Simulation summary

We ran B3LYP on MgZnW₂O₈ (P2, monoclinic) and found that its calculated energy gap is 4.7 eV.
When titanium orthosilicate (P2₁, monoclinic) is calculated with MACE-MPA-0 (machine-learned potential), the E_form is -3.1 eV/atom.